ZrCu₂Si₂ (I4/mmm, tetragonal)
functional: r2SCAN
smallest principal plasma frequency: 2.73 eV
maximum plasma frequency over all directions: 3.07 eV
√⟨v_F²⟩: 4.70 10⁵ m/s
ρλ: 29.8 10⁻¹⁶ Ω m²
resistivity times electron mean free path along the axis where the product is smallest: 28.6 10⁻¹⁶ Ω m²
resistivity scaling figure of merit ρ_0 × λ (worst axis): 32.5 10⁻¹⁶ Ω m²

K2Lu3Zn6Ge4 (P-3m1)
functional: PBEsol
smallest principal plasma frequency: 0.36 eV
maximum plasma frequency over all directions: 3.80 eV
√⟨v_F²⟩: 4.64 10⁵ m/s
ρλ: 27.7 10⁻¹⁶ Ω m²
resistivity times electron mean free path along the axis where the product is smallest: 18.6 10⁻¹⁶ Ω m²
majority-minus-minority spin polarisation of the current: 0.0 %

CsPd5PbS2 (P4/mmm)
functional: PBEsol
smallest principal plasma frequency: 0.78 eV
maximum plasma frequency over all directions: 3.34 eV
√⟨v_F²⟩: 3.16 10⁵ m/s
ρλ: 23.2 10⁻¹⁶ Ω m²
resistivity times electron mean free path along the axis where the product is smallest: 15.9 10⁻¹⁶ Ω m²
resistivity scaling figure of merit ρ_0 × λ (worst axis): 312.2 10⁻¹⁶ Ω m²

Ba3TlN (P63/mmc)
functional: PBEsol
smallest principal plasma frequency: 2.41 eV
maximum plasma frequency over all directions: 3.03 eV
√⟨v_F²⟩: 3.45 10⁵ m/s
ρλ: 21.8 10⁻¹⁶ Ω m²
resistivity times electron mean free path along the axis where the product is smallest: 19.6 10⁻¹⁶ Ω m²
resistivity scaling figure of merit ρ_0 × λ (worst axis): 28.1 10⁻¹⁶ Ω m²

ZrCoAl (Cmcm)
functional: PBE
smallest principal plasma frequency: 2.83 eV
maximum plasma frequency over all directions: 3.36 eV
√⟨v_F²⟩: 2.70 10⁵ m/s
ρλ: 13.6 10⁻¹⁶ Ω m²
resistivity times electron mean free path along the axis where the product is smallest: 11.3 10⁻¹⁶ Ω m²
resistivity scaling figure of merit ρ_0 × λ (worst axis): 17.6 10⁻¹⁶ Ω m²

Nb6Cu4Ga3 (P212121)
functional: r2SCAN
smallest principal plasma frequency: 0.94 eV
maximum plasma frequency over all directions: 1.62 eV
ρλ: 41.3 10⁻¹⁶ Ω m²
resistivity times electron mean free path along the axis where the product is smallest: 28.2 10⁻¹⁶ Ω m²
resistivity scaling figure of merit ρ_0 × λ (worst axis): 72.0 10⁻¹⁶ Ω m²
√⟨v_F²⟩: 1.29 10⁵ m/s

Ti₃InN (Pm-3m, cubic)
functional: PBEsol
smallest principal plasma frequency: 1.55 eV
maximum plasma frequency over all directions: 1.55 eV
√⟨v_F²⟩: 1.23 10⁵ m/s
ρλ: 26.7 10⁻¹⁶ Ω m²
resistivity times electron mean free path along the axis where the product is smallest: 26.7 10⁻¹⁶ Ω m²
resistivity scaling figure of merit ρ_0 × λ (worst axis): 26.7 10⁻¹⁶ Ω m²

CaPtCd (Pnma, orthorhombic)
functional: r2SCAN
smallest principal plasma frequency: 4.24 eV
maximum plasma frequency over all directions: 4.56 eV
√⟨v_F²⟩: 6.84 10⁵ m/s
ρλ: 17.9 10⁻¹⁶ Ω m²
resistivity times electron mean free path along the axis where the product is smallest: 17.1 10⁻¹⁶ Ω m²
resistivity scaling figure of merit ρ_0 × λ (worst axis): 19.5 10⁻¹⁶ Ω m²

CsRh₂As₂ (I4/mmm, tetragonal)
functional: r2SCAN
smallest principal plasma frequency: 1.35 eV
maximum plasma frequency over all directions: 3.91 eV
√⟨v_F²⟩: 5.88 10⁵ m/s
ρλ: 27.3 10⁻¹⁶ Ω m²
resistivity times electron mean free path along the axis where the product is smallest: 19.3 10⁻¹⁶ Ω m²
resistivity scaling figure of merit ρ_0 × λ (worst axis): 159.6 10⁻¹⁶ Ω m²

SrPdP (P2₁3, cubic)
functional: r2SCAN
smallest principal plasma frequency: 1.20 eV
maximum plasma frequency over all directions: 1.20 eV
√⟨v_F²⟩: 2.64 10⁵ m/s
ρλ: 100.7 10⁻¹⁶ Ω m²
resistivity times electron mean free path along the axis where the product is smallest: 100.7 10⁻¹⁶ Ω m²
resistivity scaling figure of merit ρ_0 × λ (worst axis): 100.7 10⁻¹⁶ Ω m²

Li8OF3 (R-3m)
functional: r2SCAN+rVV10
smallest principal plasma frequency: 1.38 eV
maximum plasma frequency over all directions: 4.72 eV
√⟨v_F²⟩: 7.85 10⁵ m/s
ρλ: 25.1 10⁻¹⁶ Ω m²
resistivity times electron mean free path along the axis where the product is smallest: 17.5 10⁻¹⁶ Ω m²
resistivity scaling figure of merit ρ_0 × λ (worst axis): 202.7 10⁻¹⁶ Ω m²

TiIrGa (Pnma, orthorhombic)
functional: PBE
smallest principal plasma frequency: 2.29 eV
maximum plasma frequency over all directions: 3.17 eV
√⟨v_F²⟩: 3.09 10⁵ m/s
ρλ: 18.9 10⁻¹⁶ Ω m²
resistivity times electron mean free path along the axis where the product is smallest: 15.6 10⁻¹⁶ Ω m²
resistivity scaling figure of merit ρ_0 × λ (worst axis): 29.8 10⁻¹⁶ Ω m²